DFT results

HgGaSeBr (#156) | r2SCAN+rVV10 | average volume per atom: 29 A^3/atom
Ba4YbMn3O12 (#166) | r2SCAN+U | average volume per atom: 14 A^3/atom
Y3InO (#221) | r2SCAN | average volume per atom: 22 A^3/atom
Sc2TiZnC (#123) | r2SCAN | average volume per atom: 17 A^3/atom
RbAgMg2F6 (#123) | r2SCAN | average volume per atom: 13 A^3/atom
Rh2Zn6Ga (C2/m) | r2SCAN | average volume per atom: 14 A^3/atom
CdCoF6 (#148) | r2SCAN+U | average volume per atom: 12 A^3/atom
ordered Ta0.25Nb0.75Cr2 (#156) | r2SCAN | average volume per atom: 14 A^3/atom